{"compound": "Sr8Sc", "space_group": "I4/mmm", "method": "r2SCAN meta-GGA", "Bader volume averaged over Sc sites [Å³]": 92.6, "Bader volume averaged over Sr sites [Å³]": 47.1}
{"compound": "C8H8N2S", "space_group": "P-1", "method": "r²SCAN+rVV10", "Bader volume averaged over C sites [Å³]": 9.6, "Bader volume averaged over H sites [Å³]": 6.3, "Bader volume averaged over N sites [Å³]": 15.8, "Bader volume averaged over S sites [Å³]": 25.7}
{"compound": "CsCl-type MnHg", "method": "r2SCAN meta-GGA", "Bader volume averaged over Mn sites [Å³]": 13.1, "Bader volume averaged over Hg sites [Å³]": 23.4}
{"compound": "Hf3Zr13", "space_group": "Amm2", "method": "r2SCAN meta-GGA", "Bader volume averaged over Hf sites [Å³]": 25.8, "Bader volume averaged over Zr sites [Å³]": 22.7}
{"compound": "BaAu2SbAs", "space_group": "P21/m", "method": "r²SCAN+rVV10", "Bader volume averaged over Ba sites [Å³]": 25.8, "Bader volume averaged over Au sites [Å³]": 24.4, "Bader volume averaged over Sb sites [Å³]": 26.3, "Bader volume averaged over As sites [Å³]": 21.5}
{"compound": "LiPb2OsO6", "space_group": "I4/m", "method": "r2SCAN meta-GGA", "Bader volume averaged over Li sites [Å³]": 3.1, "Bader volume averaged over Pb sites [Å³]": 18.7, "Bader volume averaged over Os sites [Å³]": 9.2, "Bader volume averaged over O sites [Å³]": 12.4}
{"compound": "V6MnGa", "space_group": "Amm2", "method": "r2SCAN meta-GGA", "Bader volume averaged over V sites [Å³]": 12.2, "Bader volume averaged over Mn sites [Å³]": 15.2, "Bader volume averaged over Ga sites [Å³]": 16.6}
{"compound": "Y6RhO12", "space_group": "R-3", "method": "r2SCAN meta-GGA", "Bader volume averaged over Y sites [Å³]": 12.4, "Bader volume averaged over Rh sites [Å³]": 10.0, "Bader volume averaged over O sites [Å³]": 14.2}
{"compound": "BaNi5Ge3", "space_group": "Cmcm", "method": "r2SCAN meta-GGA", "Bader volume averaged over Ba sites [Å³]": 23.7, "Bader volume averaged over Ni sites [Å³]": 13.3, "Bader volume averaged over Ge sites [Å³]": 16.5}
{"compound": "W3Al", "space_group": "Pm-3n", "method": "r2SCAN meta-GGA", "Bader volume averaged over W sites [Å³]": 18.4, "Bader volume averaged over Al sites [Å³]": 6.2}
{"compound": "YSc8", "space_group": "I4/mmm", "method": "r2SCAN meta-GGA", "Bader volume averaged over Y sites [Å³]": 25.9, "Bader volume averaged over Sc sites [Å³]": 25.1}
{"compound": "Zr2Ti4Cu3N3", "space_group": "C2/c", "method": "r2SCAN meta-GGA", "Bader volume averaged over Zr sites [Å³]": 14.6, "Bader volume averaged over Ti sites [Å³]": 9.5, "Bader volume averaged over Cu sites [Å³]": 18.1, "Bader volume averaged over N sites [Å³]": 11.3}